compound  symmetry  case  theory  remark  result
Mg3Sb2O8  Cmce  -  PBEsol  -  calculated VBM–CBM gap 1.5 eV
F6SnZn2  P-62m  -  SCAN  doubtful  hole effective mass (harmonic mean over directions) 2.343 m_e
C2H6Zn  P21/c  -  HSE06+D3  -  calculated VBM–CBM gap 5.6 eV
PuF3 (plutonium trifluoride)  P63/m  -  SevenNet-0 (machine-learned potential)  -  Hill-averaged shear modulus G_H 19.25 GPa; isotropic Young's modulus in the Voigt–Reuss–Hill (VRH) scheme 51.23 GPa; elastic modulus C11 59.63 GPa; elastic modulus C12 39.41 GPa; elastic modulus C13 38.20 GPa; elastic modulus C33 124.9 GPa
NbPt3S4Se4  P3m1  1 GPa  HSE06+D3(BJ)  -  DOS near E_F (about ±0.4 eV) 0.180 states/eV per atom
AsClSr2  R-3m  -  HISS  -  incompressibility 30 GPa
CsF6Pt  R-3m  -  WC  -  formation enthalpy -2.0 eV atom⁻¹
ordered Mg0.5Zn0.5Te  Pmn21  uniaxially strained by +1% along [100]  PBEsol  -  strain energy per atom 0.359 meV/atom; axial stress under uniaxial loading (tensile positive) 0.471 GPa